PtCoO₂(01-12) grown on FeCo(110)
functional: r²SCAN+rVV10
ideal work of separation: 3.10 J/m²
minimum atom–atom distance between film and substrate: 1.94 Å
contact potential difference Φ(PtCoO₂) − Φ(FeCo): 0.15 eV